| formula | case | functional | remark | uncorrected ΔE_red (stoichiometric → reduced interface, vs. O2 at 0 K) [eV per O removed] |
|---|---|---|---|---|
| a shorted capacitor of polar (Pca21) ZrO2 (001) between W(110) electrodes | 8 cation planes thick, bcc W strained to fit the film, abrupt single-domain model, polarization counted from cubic fluorite, with 1/2 O removed for each outermost cation at its top interface, polarized away from the top interface | PBEsol with a finer k-mesh on r²SCAN+rVV10 geometries | not checked against measurements; includes any change in the interface's reconstruction | 4.15 |
| RuAl(110)/FE-Hf0.5Zr0.5O2(001) (Pca2_1)/RuAl(110) junction at zero bias (short circuit) | 8 cation planes thick, ordered alloy, CsCl-type RuAl strained to fit the film, abrupt single-domain model, polarization counted from cubic fluorite, with 1/2 O removed for each outermost cation at its top interface, polarized toward the top interface | PBEsol with a finer k-mesh on r²SCAN+rVV10 geometries | not checked against measurements; includes any change in the interface's reconstruction | 3.79 |
| Pca2_1 Hf0.5Zr0.5O2(111) ferroelectric capacitor with Pt(111) electrodes under short-circuit boundary conditions | 6 cation planes thick, ordered alloy, fcc Pt strained to fit the film, abrupt single-domain model, polarization counted from cubic fluorite, with 1 O removed for each outermost cation at its top interface, polarized away from the top interface | r²SCAN+rVV10 | not checked against measurements; an electrode reconstructed in the reference capacitor; includes any change in the interface's reconstruction | 3.21 |
| polar Pca2_1 ZrO2(001) slab between the Ti faces of two TiN(111) electrodes shorted together | 8 cation planes thick, rock-salt TiN strained to fit the film, abrupt single-domain model, polarization counted from cubic fluorite, with 1 O removed for each outermost cation at its top interface, polarized away from the top interface | LDA on r²SCAN+rVV10 geometries | not checked against measurements; includes any change in the interface's reconstruction | 5.85 |